Simulation summary

When CoNi5 in P4/mmm (+1.6% uniaxial strain along [110], other dimensions held) is calculated with MACE-MPA-0 (machine-learned potential), the softest optical mode frequency at q = 0 (negative if unstable) is 106.3 cm⁻¹.
We ran DFT (LDA) on orthorhombic HfRu2TiO8 in #65 and found that its formation enthalpy is -2.42 eV/atom.
We ran r2SCAN0 on rhombohedral Ga2SeS in #160 (+2% biaxial strain in the (0001) plane) and found that its calculated bandgap energy is 2.62 eV.
When monoclinic Ba2SrPbTeS3 in #6 is calculated with DFT (r2SCAN), the atomic volume is 32.7 Å³ per atom.
We ran revPBE0 on cubic In4As3Bi in #215 and found that its atomic volume is 31.1 Å³ per atom.
We ran DFT (r2SCAN) on tetragonal NbRu2Pt in #123 (+3.38% shear strain between [100] and [001]) and found that its density of states N(E) averaged over approximately EF ± 0.2 eV is 0.704 states/eV per atom, its average electron speed at the Fermi level is 4.901 10⁵ m/s, its elastic strain energy is 11.71 meV atom⁻¹ and its shear stress component is 7.528 GPa.
We ran r2SCAN+D3(BJ) on trigonal Sr2CdI6 in #162 and found that its calculated bandgap energy is 2.91 eV.
We ran hybrid DFT (HSE06) on trigonal BaSbAsO6 in #149 (at 16 GPa) and found that its atomic volume is 12.9 Å³ per atom.
When orthorhombic CrPt4Pd in #47 is calculated with r2SCAN+rVV10, the atomic volume is 14.8 Å³ per atom.
We ran PET-OMAD-S (machine-learned potential) on monoclinic Ge5SSeTe3 in #8 (-1% biaxial strain in the (001) plane) (remark: without LO-TO splitting) and found that its highest phonon wavenumber at q = 0 (without LO–TO splitting) is 231 cm⁻¹.
When orthorhombic TaWAu8 in #65 is calculated with hybrid DFT (HSE06), the formation enthalpy is 0.08 eV/atom.
We ran DFT (LDA) on triclinic CsVOBrCl3 in #1 (+1% biaxial strain in the (100) plane) and found that its atomic volume is 25.0 Å³ per atom.
We ran DFT (PBEsol) on monoclinic AuGeAs2 in #12 (+1% biaxial strain in the (100) plane) and found that its calculated bandgap energy is 0.00 eV.
When cubic WO2 in #225 (+0.5% biaxial strain in the (001) plane) is calculated with MS-B86bl, the calculated bandgap energy is 0.00 eV.
We ran DFT (PBEsol) on tetragonal MgAu2Sn in #123 and found that its ab-plane unscreened plasma frequency is 8.174 eV, its mean ρ0 × λ over crystal directions is 8.656 10⁻¹⁶ Ω m² and its ρ0λ within the basal plane is 9.728 10⁻¹⁶ Ω m².
When orthorhombic TiFe2Co2Au in #44 is calculated with PBEsol+DMFT, the largest screened d-shell local moment in the paramagnetic phase is 1.836 Bohr magnetons and the maximum instantaneous local moment of a d shell is 2.362 Bohr magnetons.